Computed values

In₂FeTe₄ (Cm, #8) by r²SCAN (remark: the magnetic order is undecided) => net moment 0.19 μB per atom
InNb₃ (P4/mmm, #123) by r²SCAN => net moment 0.00 μB per atom
AuWTiHf (P4/nmm, #129) by r²SCAN => net moment 0.00 μB per atom
CuV (P2₁/m, #11) by PBEsol => net moment 0.00 μB per atom
Sn₂MgY₃ (P312, #149) by r²SCAN => net moment 0.19 μB per atom
In₃Ho₂ (P4/m, #83) by r²SCAN (remark: 4f moments left out) => net moment 0.00 μB per atom
TiGaN₂ (P3m1, #156) by r²SCAN (remark: the magnetic order is undecided) => net moment 0.01 μB per atom
Tc₃Ti₅Sr₈O₂₄ (Pmmm, #47) by r2SCAN+U => net moment 0.00 μB per atom
GaO (Pnma, #62) by r2SCAN+rVV10 => net moment 0.00 μB per atom
BiSc2AlTe5 (Pm) by r2SCAN+rVV10 => net moment 0.00 μB per atom
Ba₂Ge (Fm3̄m, #225) by r²SCAN => net moment 0.00 μB per atom
W₃NbO₈ (Pmmm, #47) by PBEsol => net moment 0.00 μB per atom